Calculations on CsCl-type ZrCu (no spin) with r2SCAN yield a G-modulus of 28 GPa and an elastic modulus (E) of 79 GPa. As measured, ZrCu (amorphous) has a shear modulus of 31.25 GPa (metallic glass) and a Young's modulus of 85.3 GPa (293 K).

Calculations on Na2CoS2 (space group Ibam) (double counting: fixed, kelvin: 600) with PBEsol+DMFT at 600 K with a fixed double counting, paramagnetic yield a theoretical paramagnetic-phase band gap from dynamical mean-field theory of 0.0 eV, a maximum persistent local moment μ_loc (one Cartesian component, paramagnetic DMFT) of 2.0 Bohr magnetons and a largest DMFT instantaneous local moment m_inst along the spin quantisation axis of 2.19 Bohr magnetons.